Calculated properties

Mg3BN3 (P63/m)
functional: r²SCAN
direction-averaged hole mass m_h (harmonic mean): 1.889 m₀

BaPtGa₃ (I4mm)
functional: PBEsol
bulk elastic modulus: 72 GPa

PdPt2Bi2 (R-3m), +1% biaxial strain in the (0001) plane
functional: r²SCAN
unit-cell edge length a: 4.241 Å
cell length c: 20.77 Å
mass density: 14.09 g cm⁻³
average nearest-neighbor distance ⟨d_NN⟩: 2.765 Å
shortest center-to-vertex distance in the Bi coordination polyhedron: 2.752 Å
largest Bi–ligand distance in the first coordination shell: 2.903 Å

ScHfGa₆ (P4/mmm)
functional: r²SCAN
resistivity ρ at 300 K: 12.8 μΩ·cm

La7In (Fm-3m), +4.5% uniaxial strain along [110], other dimensions held
functional: r²SCAN
min. optical phonon freq. at Γ (imag. as negative): -33.65 cm⁻¹

Nb₅Ru (P4/mmm)
functional: PET-OMat-S (machine-learned potential)
remark: without LO-TO splitting
highest phonon wavenumber at q = 0 (without LO–TO splitting): 237 cm⁻¹

MgHf₂ (C2/m)
functional: mBEEF
average volume per atom: 21.9 Å³ per atom

ZrPt₂S₅Se (Cm)
functional: rVV10
min. optical phonon freq. at Γ (imag. as negative): 48.88 cm⁻¹